Calculated properties

crystal & symmetry & functional & result \\
\hline
NbO2(ClO2) & Cc & r²SCAN & high-frequency dielectric constant ε_∞ 4.28 \\
HfTiO4 (hafnium titanate) & Cmm2, #35 & r²SCAN & high-frequency dielectric constant ε_∞ 5.19; frequency of the lowest Γ-point optical mode 131 cm-1; highest optical phonon frequency for q → 0 including the nonanalytic term 836 cm-1 \\